DFT results

crystal; symmetry; system; theory; volume [Å³/atom]
SnGe; Pmma; at 2 GPa; SOGGA; 27.3